1. Bi2Y4TeSe (P2/m, No. 10): r2SCAN+rVV10 mean Bader charge on yttrium atoms 1.68 e, mean Bader charge on bismuth atoms -1.77 e, mean Bader charge on tellurium atoms -1.57 e, mean Bader charge on selenium atoms -1.63 e